{"compound": "monoclinic Cu2HgSiTe3S", "space_group": "Cm, no. 8", "system": "temperature: 300", "method": "Boltzmann equation in the hybrid HSE06", "average lattice thermal conductivity at room temperature from the Boltzmann transport equation (HSE06) [W/m-K]": 0.95, "min. principal κL (300 K, BTE, HSE06) [W/m-K]": 0.78, "ratio of largest to smallest principal lattice thermal conductivity at room temperature from the phonon Boltzmann equation at the HSE06 level": 1.41, "mode-averaged relative phonon linewidth ⟨Γ/ω⟩ (HSE06 + BTE, 300 K) [%]": 4.87, "off-diagonal share of the lattice thermal conductivity at room temperature in an HSE06 BTE calculation [%]": 8.96}
{"compound": "monoclinic Ba4UN4", "space_group": "C2, no. 5", "method": "r²SCAN", "bulk modulus B0 [GPa]": 39}
{"compound": "Ca2ScO3", "space_group": "Immm", "method": "anisotropic Eliashberg theory in r2SCAN", "anisotropic Eliashberg Tc with the r2SCAN functional (incl. SOC correction, if any) [K]": 0.3}
{"compound": "orthorhombic LiCN", "space_group": "Pnma, no. 62", "method": "r2SCANh", "calculated E_gap [eV]": 7.05}